{"compound": "amorphous carbon-doped silicon oxide (SiCOH) with a methyl/Si molar ratio of unity (represented by Si22C22O33H66)", "system": "reaction Si-O + H2S → Si-SH + H-O of one molecule with one Si-O bond, at one 1.65 Å bond picked for a low product, with the attacked Si bonded to 3 O and 1 C, and the leaving O to 2 Si at an angle of 128° to the bond, before the molecule comes", "method": "r2SCAN+rVV10", "remark": "the glass is a bond-switching model", "q_Bader(attacked Si) [e]": 3.14, "net Bader charge on the departing O [e]": -1.64}
{"compound": "hydrogenated amorphous Si network (H12Si108) in which 10% of the atoms are H", "system": "reaction Si-H + HCl → Si-Cl + H2 of one molecule with one Si-H bond, at one 1.49 Å bond picked for a low transition state, with the attacked Si bonded to H at 1.49, Si at 2.34, Si at 2.36 and Si at 2.37 Å, and the leaving H to 1 Si, in the product", "method": "r2SCAN+rVV10", "remark": "a learned potential made the glass", "q_Bader(attacked Si) [e]": 0.42, "q_Bader(Cl of the molecule) [e]": -0.76}
{"compound": "amorphous SiC:H with a hydrogen content of 42 at.% (simulation cell Si40C44H60)", "system": "reaction Si-Si + H2S → Si-SH + H-Si of one molecule with one Si-Si bond, at one 2.4 Å bond picked for a low transition state, with the attacked Si bonded to 3 C and 1 Si, and the leaving Si to 3 C and 1 Si at angles of 96°, 101° and 118° to the bond, before the molecule comes", "method": "r2SCAN+rVV10", "remark": "the glass is a bond-switching model", "q_Bader(attacked Si) [e]": 2.12, "net Bader charge on the departing Si [e]": 2.00}
{"compound": "a-Si2N2O", "system": "reaction Si-N + CH3OH → Si-OCH3 + H-N of one molecule with one Si-N bond, unreacted molecule adjacent to a typical bond of 1.75 Å, Si bonded to 1 O and 3 N, leaving N to 3 Si at 87° and 134° to it", "method": "r2SCAN+rVV10", "remark": "a learned potential made the glass; other bonds change too", "q_Bader(attacked Si) [e]": 3.14, "net Bader charge on the departing N [e]": -2.27, "q_Bader(O of the molecule) [e]": -1.33, "atoms-in-molecules (AIM) net charge of the transferred hydrogen [e]": 0.68}
{"compound": "a-Zn2SiO4", "system": "reaction Si-O + H2 → Si-H + H-O of one molecule with one Si-O bond, before adsorption, representative 1.6 Å Si–O bond, attacked Si with 4 O neighbours, leaving O with 1 Si + 2 Zn neighbours at 96°, 149° to the bond", "method": "r2SCAN+rVV10", "remark": "a learned potential made the glass", "q_Bader(attacked Si) [e]": 3.21, "net Bader charge on the departing O [e]": -1.50}
{"compound": "organosilicate glass (SiCOH) with one methyl group to three Si (modelled as Si30C10O55H30)", "system": "reaction Si-O + CH3OH → Si-OCH3 + H-O of one molecule with one Si-O bond, at one 1.62 Å bond picked as typical, with the attacked Si bonded to 4 O, and the leaving O to 2 Si at an angle of 136° to the bond, with the molecule beside it, before it reacts", "method": "r2SCAN+rVV10", "remark": "the glass is a bond-switching model", "q_Bader(attacked Si) [e]": 3.27, "net Bader charge on the departing O [e]": -1.63, "q_Bader(O of the molecule) [e]": -1.18, "atoms-in-molecules (AIM) net charge of the transferred hydrogen [e]": 0.62}
{"compound": "amorphous SiBCN with 8% H (modelled as Si28B24N54C8H10)", "system": "reaction Si-C + CH3OH → Si-OCH3 + H-C of one molecule with one Si-C bond, at one 1.9 Å bond picked as typical, with the attacked Si bonded to 3 N and 1 C, and the leaving C to 2 B and 2 Si at angles of 99°, 107° and 119° to the bond, with the molecule beside it, before it reacts", "method": "r2SCAN+rVV10", "remark": "the glass is a bond-switching model; other bonds change too", "q_Bader(attacked Si) [e]": 3.00, "net Bader charge on the departing C [e]": -2.74, "q_Bader(O of the molecule) [e]": -1.33, "atoms-in-molecules (AIM) net charge of the transferred hydrogen [e]": 0.61}
{"compound": "reduced-density amorphous SiO2", "system": "reaction Si-O + NH3 → Si-NH2 + H-O of one molecule with one Si-O bond, reacted configuration for one typical 1.63 Å bond, starting first shell of attacked Si: 4 O, of departing O: 2 Si, starting angle at O 136°", "method": "r2SCAN+rVV10", "remark": "the glass is a bond-switching model", "q_Bader(attacked Si) [e]": 3.23, "net Bader charge on the departing O [e]": -1.50, "q_Bader(N of the molecule) [e]": -1.62, "atoms-in-molecules (AIM) net charge of the transferred hydrogen [e]": 0.65}